DFT results

MnGeO4 in Pmn21 by r2SCAN+U → density 5.71 g/cm³, energy above competing phases -1 meV/atom
Rh3RuO8 in Immm by r²SCAN (remark: the magnetic order is undecided) → largest atomic moment 0.27 μB, magnetisation 0.00 T, size of the spin polarisation at Fermi level 0.00 %